DFT (r2SCAN) run on NbWGe2 (space group Pmmm), at 3 GPa finished: density of states within about 0.2 eV of the Fermi energy = 0.540 states/eV per atom, average electron speed at the Fermi level = 6.652 10⁵ m/s
DFT (r2SCAN) run on TiNbMo2 (space group Imm2, orthorhombic) finished: density of states within about 0.2 eV of the Fermi energy = 0.843 states/eV per atom
DFT (r2SCAN) run on NbW2Mo3 (space group Cmm2, orthorhombic), (010) biaxial strain, ε∥ = +3%, ε⊥ = 0 finished: density of states within about 0.2 eV of the Fermi energy = 0.486 states/eV per atom, ΔE vs. the undeformed cell = 50.71 meV atom⁻¹, mean in-plane stress (negative in compression) = 15.90 GPa
LAK run on Sr2HfFeO6 (space group Fm-3m) finished: density of states within about 0.2 eV of the Fermi energy = 0.364 states/eV per atom, electron spin polarization in an energy window around EF = -100 %, largest on-site spin moment = 1.755 μB
DFT-PBE run on CGe2Si7 (space group R3m, rhombohedral) (remark: doubtful) finished: density of states within about 0.2 eV of the Fermi energy = 0.069 states/eV per atom
rSCAN run on Bi2AlRuO6 (space group R3, rhombohedral) finished: density of states within about 0.2 eV of the Fermi energy = 0.408 states/eV per atom, electron spin polarization in an energy window around EF = -99.93 %, largest on-site spin moment = 0.748 μB
DFT-PBEsol run on NiAs-type NiBi (space group P63/mmc), +0.8% biaxial strain in the (11-20) plane finished: density of states within about 0.2 eV of the Fermi energy = 0.634 states/eV per atom, ΔE vs. the undeformed cell = 1.008 meV atom⁻¹, mean in-plane stress (negative in compression) = 1.109 GPa
LDA (VWN) run on Ti4CN3 (space group Cmmm, orthorhombic), ε_biax = -1% in the (001) plane finished: density of states within about 0.2 eV of the Fermi energy = 0.366 states/eV per atom
DFT-PBEsol run on MnVO3 (space group R-3) (remark: doubtful) finished: density of states within about 0.2 eV of the Fermi energy = 0.401 states/eV per atom, electron spin polarization in an energy window around EF = -90.42 %
vdW-DF-C09 run on Ni3Sn3Sb (space group Cm, monoclinic), ε_biax = +0.5% in the (100) plane finished: density of states within about 0.2 eV of the Fermi energy = 0.442 states/eV per atom, ΔE vs. the undeformed cell = 0.503 meV atom⁻¹, mean in-plane stress (negative in compression) = 0.865 GPa
vdW-DF-C09 run on Nb2MnFe (space group P4/mmm, tetragonal), constrained to the V2MnFe lattice finished: density of states within about 0.2 eV of the Fermi energy = 0.781 states/eV per atom, average electron speed at the Fermi level = 3.466 10⁵ m/s, electron spin polarization in an energy window around EF = 26.65 %, largest on-site spin moment = 0.510 μB
DFT (r2SCAN) run on HfC (space group Fm-3m, cubic), constrained to the TaC lattice finished: density of states within about 0.2 eV of the Fermi energy = 0.120 states/eV per atom